Computed values

Crystal & Space group & Case & Theory & Remark & Result \\
\hline
single Co atom on Se-deficient freestanding monolayer 1T-PtSe$_2$, with a closest pair of Se atoms removed from the top and bottom surfaces & - & at the first-order saddle point of the penetration path & r2SCAN+rVV10 & - & distortion energy of the sheet 0.72 eV \\
IGZO (InGaZnO$_4$) & P2/m, no. 10 & Mn-for-Ga substitution, Ga and Zn ordered in rows, charge 0, spin 2, about Cs symmetry, nucleus: Mn with 5 O at 1.90 to 1.97 Å, part of the defect and with the most spin & HSE06 & transition-metal guests' couplings missed their lab check; the orbital term is left out, and may be large & smallest-magnitude principal value of the ⁵⁵Mn hyperfine tensor -95.0 MHz; manganese-55 hyperfine tensor eigenvalue with the second-largest absolute value -103 MHz; ⁵⁵Mn hyperfine matrix eigenvalue with the largest absolute value -199 MHz; ⁵⁵Mn A$_{iso}$ (core-polarisation contribution) -240 MHz \\
H$_2$Se on hydroxylated monoclinic HfO$_2$($\bar{1}$11) with 2.3 terminal and 2.3 bridging OH per nm² & - & coverage 0.76 per nm², reacted: split into SeH (on Hf) and H (on O), 1 Se-H bond opened & ωB97M-V//r2SCAN+rVV10 & not checked against measurements; other products may be lower & reaction energy for chemisorption from the gas, with reaction at the surface (negative = exothermic) -1.15 eV \\
gas-phase reaction Bi(tBu)3 → BiH(tBu)2 + Me2C=CH2 & - & - & ωB97M(2)//PBE0-D3(BJ) & not checked against measurements & reaction enthalpy change, ΔH$_{rxn}$ (298 K) 77.3 kJ mol⁻¹ \\
substitutional P on the Cu site at the metastable variant of the Σ5 (310)[001] symmetric tilt grain boundary in θ-CuAl$_2$ & - & solute at the most compressed Cu site of the GB, 1 atom per 0.91 nm² & r2SCAN & not checked against measurements & solute segregation energy, referenced to a substitutional site in bulk CuAl$_2$ (negative values favour segregation) -0.15 eV \\
amorphous indium gallium zinc oxide with an atomic ratio of In:Ga:Zn = 1:3:6 & - & O atom (bonded to 1 In, 1 Ga and 1 Zn; 3.09 Å from the defect) at an O vacancy (charge 0; the missing O was bonded to 1 In, 1 Ga and 2 Zn; nearest metals Ga at 1.7 Å, Zn at 1.7 Å, Zn at 1.9 Å, In at 2.8 Å and Ga at 3.5 Å) & LAK on r2SCAN geometries & such values missed their lab check; a learned potential made the glass; the sign means little, as η is near 1 & ¹⁷O quadrupole coupling C_Q (eQV_zz/h) 3.93 MHz \\
hydroxylated anatase TiO$_2$(001) at a terminal OH coverage of 4.7 nm⁻² & - & C atom (in C9H21O3Ti; bonded to 3 H and C; one of 6 alike) of the adsorbed product of the step O-H* + Ti(OiPr)4 → O-Ti(OiPr)3* + iPrOH, surface coverage 0.78 nm⁻² & PBEsol ΔSCF on r2SCAN+rVV10 geometries & not checked against measurements; the real surface's full reconstruction is left out; the product may have lower forms & core-level C 1s binding-energy shift (relative to C bonded to 3 H and C in gaseous Ti(OiPr)4) -0.50 eV \\
α-cristobalite SiO$_2$(101) slab with single (Q3) silanols at a coverage of 4.9 nm⁻² & - & surface O atom (bonded to Si, and to Si of the adsorbate; 0.4 Å below the adsorbate-free surface's top heavy atom) beside the adsorbed product of the step O-SiCl3* + NH3 → O-SiCl2(NH2)* + HCl (earlier: SiCl4 binds at O-H and loses Cl as HCl), surface coverage 0.61 nm⁻² & r2SCAN ΔSCF on r2SCAN+rVV10 geometries & its lab check passed, but had no case like this; the product may have lower forms & O 1s binding energy (referenced to the vacuum level of the adsorbate-free surface, calibrated to one measured line) 538.25 eV; XPS chemical shift of O 1s from the substrate component 0.28 eV; initial-state term of ΔE$_B$(O 1s) relative to the substrate line 0.30 eV; O 1s final-state shift vs. the substrate line -0.02 eV \\
substitutional N at the O site in a-InGaZnO with In:Ga:Zn = 3:1:2 & - & at an O site originally bonded to Zn at 1.94 Å, Ga at 1.95 Å, Zn at 2.06 Å, In at 2.24 Å & HSE06 (relaxed in HSE06) & a learned potential made the glass; not checked against measurements, and a related check on crystals missed; one site in one model; may include the glass's own relaxation & effective correlation energy U -1.01 eV \\
gaseous NbO(OMe)3 & - & name: trimethoxooxoniobium & ωB97M-V//ωB97X-D3(BJ) & - & proportion of O 2p character in the vertically ionised molecular orbital 78 %; proportion of H 1s character in the vertically ionised molecular orbital 14 %; proportion of C 2p character in the vertically ionised molecular orbital 6 %; rms radius of the hole orbital for vertical ionization 2.4 Å \\
initially bare Si(100), with buckled dimers (p(2×2)), after adsorbing 8.5 F per nm² & - & 1.18 nm² cell & HSE06//r2SCAN+rVV10 & a rebuilt layer, which a real surface needn't reach; r2SCAN+rVV10 missed its lab check on level shifts & energy of the slab's highest occupied electronic state, with the vacuum level at zero -7.08 eV; absolute conduction band edge energy of the slab (vacuum scale) -5.40 eV \\
bare TiN(100) versus amorphous SiO$_2$ with 4.1 OH per nm² & - & initial uptake of WF6 after the inhibitor butanethiol (100 Pa; a full layer wherever it stays), P$_{prec}$ = 10 Pa & transition-state theory on r2SCAN+rVV10 (no better than guessing on published processes) & this method missed its lab check on sticking probabilities; first steps on ideal surfaces, not a film's selectivity; one patch of a glass that a learned potential made; the limits are for a further step that takes 1 s or no time; the slab has a lower form; this approach missed its lab check on selectivity; uptake on TiN(100) may be too high & lower bound on log₁₀(r_TiN(100)/r_SiO$_2$) at 400 °C -8.8; lower bound on log₁₀(r_TiN(100)/r_SiO$_2$) at 550 °C -9.3; upper bound of the log10 uptake-rate ratio of TiN(100) to SiO$_2$ at 400 °C -7.8; upper bound of the log10 uptake-rate ratio of TiN(100) to SiO$_2$ at 550 °C -6.3 \\
gas-phase reaction MoO(OMe)4 → MoO(OMe)3 + OMe & - & - & CCSD(T)//PBE0-D3(BJ) & not checked against measurements & bond dissociation enthalpy at 298 K 283.2 kJ mol⁻¹ \\
single SnSe$_2$ sheet on a polar monolayer Ga$_2$Se$_3$ substrate of the α-In$_2$Se$_3$ structure type & - & 1×1/1×1 stacking, polar layer strained to match, polarization pointing toward SnSe$_2$ on its tetrahedral side & optB86b-vdW & not checked against measurements; rough, as the gap is nearly or fully closed & binding energy between the layers 20.26 meV Å⁻²; van der Waals gap (distance between facing atomic planes) 3.050 Å \\
bare NiSi(010), in the setting Pnma, whose b is the shortest axis & - & C atom (bonded to 2 O and C, and to Si of the surface) of intact adsorbed CF3COOH, coverage 0.89 per nm² & r2SCAN ΔSCF on r2SCAN+rVV10 geometries & not checked against measurements; the thin slab distorts; the surface is metastable, as it has a lower form; at best metastable, as a reacted form is lower & C 1s core-level shift relative to C bonded to 2 O and one C in gas-phase CF$_3$COOH after adding the work function of the adsorbate-free surface -4.38 eV; initial-state part of the C 1s XPS chemical shift relative to carbon with 2 O and one C as bonded neighbors in CF$_3$COOH vapor (work function of the surface before adsorption added) -0.75 eV; C 1s binding-energy shift due to final-state screening (relative to C with bonds to 2 O and C in CF$_3$COOH vapour, after adding the adsorbate-free surface's work function) -3.63 eV \\
gaseous Sn(OH)4 & - & name: tetrahydroxotin & ωB97M-V without VV10//ωB97X-D3(BJ) & - & permanent dipole moment 0.02 D \\
gas-phase reaction SbMe2(iBu) → SbMe2 + iBu & - & - & ωB97M-V//PBE0-D3(BJ) & - & bond dissociation enthalpy at 298 K 238.1 kJ mol⁻¹; ΔG (298 K, 1 bar) 182 kJ mol⁻¹; ΔG (500 K, 1 bar) 142 kJ mol⁻¹; ΔG (700 K, 1 bar) 102 kJ mol⁻¹ \\
B substituting for the Si atom at a dangling-bond site (three Si back bonds) near the HfO$_2$/Si(001) interface & - & 0.6 Å deep in Si, interface 1, top HfO$_2$/Si(001) interface & HSE06 & one site in one model; one charge is only metastable; this method missed its lab check & -1/-2 CTL with respect to the VBM of Si 1.61 eV \\
Σ3 (111)[1-10] symmetric tilt grain boundary in fcc Ir & - & pulled along its normal at 0 K with the lateral lattice held, 12-site bicrystal 2.7 Å across at its narrowest with boundaries 13 Å apart, 450 eV cutoff, strain counted from the clean bicrystal's length & r2SCAN & not fully relaxed & largest void radius r$_{void}$ to the nearest atomic center at ε = 15% 2.3 Å; largest lateral slip between neighbouring atoms (at 15% strain) 0.6 Å \\
Pd_3 cluster on the clean α-Al$_2$O$_3$(0001) surface & - & best structure from the search, no reaction with the substrate & r2SCAN+rVV10 & this method missed its lab check; this method wrongly makes the bulk metal magnetic; the flat form isn't level & formation energy per atom with respect to bulk metal 1.91 eV \\
CH$_3$C(CH)(O)O(ads) → CH$_3$C(O)O(ads) + CH(ads) on Ru(10$\bar{1}$1) & - & - & RPBE//rev-vdW-DF2 & - & activation energy (E$_a$) relative to the adsorbed reactant state 0.23 eV \\
NH$_2$/NH-terminated β-Si$_3$N$_4$(0001) with 6.0 NH$_2$ nm⁻² and 6.0 NH nm⁻² & - & surface N atom (bonded to 2 H and 2 Si; donating 2 H bonds to N; 1.4 Å below the adsorbate-free surface's top heavy atom) beside the adsorbed product of the step N-H* + WCl5 → N-WCl4* + HCl, surface coverage 0.67 nm⁻² & r2SCAN+rVV10 & the product may have lower forms & shortest N–H bond 1.03 Å; maximum N–H bond length 1.05 Å; shortest N–Si bond 1.81 Å; maximum N–Si bond length 1.84 Å; minimum hydrogen–acceptor distance in hydrogen bonds donated to nitrogen 1.89 Å \\
amorphous oxide of In and Zn in the atomic ratio 1:3 & - & Zn atom (bonded to 4 O; 3.46 Å from the defect) at an O vacancy holding two H (charge +2; as one H on metal and a hydroxyl; the missing O was bonded to 2 In and 2 Zn; nearest metals Zn at 1.8 Å, Zn at 2.3 Å, In at 2.5 Å, In at 2.6 Å and Zn at 2.8 Å) & HSE06 on r2SCAN geometries & such values missed their lab check; a learned potential made the glass & ⁶⁷Zn quadrupolar coupling constant C_Q 18.9 MHz \\
appearance of H⁺ from gaseous Co(O)H$_2$ under electron impact (co-products: Co(O)H + 2 e⁻) & - & - & r2SCAN-D4//ωB97X-D3(BJ) & not checked against measurements; the double hybrid and the other functionals disagree; a species has a lower, rearranged form; the neutral has a lower form & thermochemical threshold at 0 K 15.44 eV \\
the gas-phase dissociation RuCl(CO)⁺ → Ru(CO)⁺ + Cl & - & - & ωB97M-V//ωB97X-D3(BJ) & not checked against measurements & dissociation energy D_0 2.52 eV \\
CaMgSi$_2$O$_6$ with an amorphous structure & - & reaction Si-O + H2O → Si-OH + H-O of one molecule with one Si-O bond, single site picked for low TS energy, d(Si–O) = 1.61 Å, attacked Si coordination 4 O, leaving O coordination 1 Si + 3 Ca, angles to the bond at that O = 94°, 105°, 136° & r2SCAN+rVV10 & barely checked against measurements; a learned potential made the glass; other bonds change too; probably about 0.2 eV too low, to judge by coupled cluster on molecules; the search is unsure in glasses with a metal; the highest of 2 saddles; includes the molecule's move from another atom, where it may react more easily; the attacked bond doesn't fully break & activation barrier ΔE‡ referenced to the molecule's most stable precursor state at the bond 0.99 eV \\
the aqueous cleavage of the Si-N bond of Si(NH2)F2-N(SiH3)2 (a cluster model of silicon nitride) by OH⁻ & - & 3 further explicit waters, etchant at 1 mol/L, associative path & ωB97M-V/SMD//B3LYP-D4 & this method missed its lab check; ωB97M-V's Si-N barriers are far below those from measured etch rates & gas-phase electronic contribution to ΔG‡ at 25 °C 105.5 kJ mol⁻¹; continuum solvation term of the activation Gibbs energy ΔG‡ at 25 °C -38.5 kJ mol⁻¹; ΔZPE term of the free-energy barrier ΔG‡ at 25 °C -3.4 kJ mol⁻¹; thermal enthalpy correction to ΔG‡ (excluding ZPE) at 25 °C -1.4 kJ mol⁻¹; −TΔS‡ at 25 °C 0.1 kJ mol⁻¹ \\
a free-standing (0001) film of 6 cation layers cut from wurtzite (P63mc) AlN & - & 2×2 cell, with 2 × (Cl⁻ added on the positive face and H⁺ added on the negative face) per 33 Å² cell & one-shot HSE06 on r2SCAN+rVV10 orbitals and geometries & not checked against measurements; sensitive to the arrangement of H; the k-mesh can miss a band edge & ionisation potential at the positive polar surface 4.55 eV; ionization potential (IP) of the negative polar face 5.64 eV; electron affinity (EA) on the face with positive polarisation charge 3.09 eV; electron affinity of the negative polar surface 4.18 eV; calculated band-gap energy (counting any surface states) 1.47 eV \\
reaction MoHCp2* → MoCp2* + H* on Mo(321) & - & - & rev-vdW-DF2 & this method missed its lab check & activation energy (E$_a$) relative to the adsorbed reactant state 0.05 eV \\
AbC/AcB structure of antiparallel (AP) bilayer SnS$_2$ & - & biaxial strain of -4%, stacking sequence read from the bottom up, capital letters denote anions & r2SCAN+rVV10 & not checked against measurements & van der Waals gap (distance between facing atomic planes) 3.134 Å; electrostatic potential jump from the vacuum below to the vacuum above -2.2 mV; wavenumber of the rigid-layer shear mode 16.9 1/cm; ω$_{LBM}$ (rigid layers) 31.6 1/cm; electrostatic potential offset Δφ of the upper layer relative to the lower (averaged over atomic positions) -1.1 mV; electron transfer from the bottom layer to the top layer 0.06 ×10¹² cm⁻² \\
ZB indium(III) phosphide & - & C-for-In substitution, net charge +1 per defect, number density 1 x 10^20/cm^3, scattering by free charge carriers excluded & HSE06 (partly with r2SCAN force constants) + T-matrix and Boltzmann transport & the same calculation in r2SCAN missed its lab check on dopants that give free carriers & mean phonon-defect scattering rate at 0.5 THz (mass perturbation only) 0.035 ns⁻¹; mean phonon-defect scattering rate at 1 THz (mass perturbation only) 0.59 ns⁻¹; mean phonon-defect scattering rate at 1.5 THz (mass perturbation only) 3.5 ns⁻¹; mean phonon-defect scattering rate at 2 THz (mass perturbation only) 14 ns⁻¹; mean phonon-defect scattering rate at 3 THz (mass perturbation only) 73 ns⁻¹ \\
scandium trialuminide (Al$_3$Sc) & Pm$\bar{3}$m, no. 221 & substrate-free layer, 0.43 nm thick, parallel to the (110) plane, 3 atomic planes thick, aluminum outermost on each side & PBEsol on rescaled r2SCAN geometries & functionals differ widely on its moments & maximum magnetic moment per atomic site 0.00 μB \\